## reaction Hf(NH3)CpCl* → Hf(NH2)CpCl* + H* on Hf/N-terminated HfN(100)
rev-vdW-DF2 results
remark: this method puts whole depositions too far uphill
surface reaction energy ΔE, each adsorbate in its own cell: -1.65 eV

## non-crystalline In–Ga–Zn oxide with [In]:[Ga]:[Zn] = 1:3:6, O atom (of a hydroxyl; neighbours Ga at 1.93 Å (which has 4 O), Zn at 2.09 Å (4 O); H at 0.971 Å; 0.97 Å from the defect) at interstitial H (charge +1; as a hydroxyl; nearest metals Ga at 2.5 Å, Zn at 2.6 Å, In at 3.0 Å, Zn at 3.0 Å and Zn at 3.1 Å)
r2SCAN with half a core hole results
remark: such values missed their lab check; a learned potential made the glass
ΔE_onset (O K-edge XAS, relative to the same atom without the defect): 2.14 eV
centre-of-gravity shift of the O K-edge absorption spectrum with respect to the same atom in the defect-free cell: 1.31 eV

## monoclinic HfO2 (P21/c), Lu on Hf's site next to W on Hf's site, charge 0, spin 1/2, about C1 symmetry, nucleus: Lu with 7 O at 2.14 to 2.33 Å, part of the defect, 3.3 Å from the atom with the most spin
DFT-HSE06 results
remark: the isotropic part lacks core polarization
¹⁷⁵Lu hyperfine tensor principal value of least absolute size: 28.2 MHz
principal ¹⁷⁵Lu hyperfine value (middle in size): 29.0 MHz
principal ¹⁷⁵Lu hyperfine value (largest in size): 33.2 MHz

## single Ir dopant replacing a host atom 0.7 Å under the Ru(101̄0) surface
rev-vdW-DF2 results
z(Ir) − z(top atoms of clean surface): -0.65 Å
Ir displacement from the ideal lattice site: 0.04 Å
shortest Ir–Ru distance: 2.63 Å
net charge on iridium (Bader partitioning): -0.38 e
maximum host-atom displacement Δr_max: 0.02 Å